Calculated properties

| Formula | System | Functional | Remark | Reaction energy for uptake of the ligand [eV] |
|---|---|---|---|---|
| amorphous Al2O3 with 7.2 F per nm² | reaction AlH2* + F* + SiH4(g) → AlH3* + SiH3F(g) at a top Al atom (originally bonded to 2 O and 2 F), 1.11 nm² cell | RPBE//r2SCAN+rVV10 | not checked against measurements; a state may be metastable; one patch of a glass that a learned potential made; the surface is metastable, as it has a lower form | 1.06 |